Computed values

Q: What does DFT-HSE06 give for Cd on Si's site in HfSiO4 (I41/amd) (with the pure elements as reservoirs) (remark: not checked against measurements)?
A: The energy of formation for net charge -4 with the electron chemical potential at the VBM is 29.36 eV.

Q: What does r2SCAN with HSE06 band edges give for interstitial gold (Au(i)) in Al8SbAs7 (F-43m, #216) (an ordered alloy, in the growth that favours it most, with chemical potentials relative to the elements of -0.37 eV for Au) (remark: a lower state may be missing; the defect may not keep this charge in a larger cell; not checked against measurements)?
A: The energy of formation for net charge +3 with the electron chemical potential at the VBM is 2.34 eV.

Q: What does DFT-HSE06 give for iron replacing titanium (Fe(Ti)) in rhombohedral barium metatitanate (R3m, #160) (with the pure elements as reservoirs) (remark: a hybrid suits this metal reservoir poorly; not checked against measurements)?
A: The energy of formation for net charge -2 with the electron chemical potential at the VBM is 10.12 eV.

Task: estimate the r2SCAN+rVV10 with HSE06 band edges result for Rh on Al's site in Al2SbAs (P-4m2) (an ordered alloy, in the growth that favours it most, with chemical potentials relative to the elements of -1.83 eV for Rh and -0.48 eV for Al) (remark: not checked against measurements).
Answer: energy of formation for net charge +2 with the electron chemical potential at the VBM 2.71 eV, energy of formation for net charge +1 with the electron chemical potential at the VBM 2.72 eV, energy of formation for net charge 0 with the electron chemical potential at the VBM 3.06 eV, energy of formation for net charge -1 with the electron chemical potential at the VBM 4.23 eV, energy of formation for net charge -2 with the electron chemical potential at the VBM 5.90 eV and midgap formation energy 3.06 eV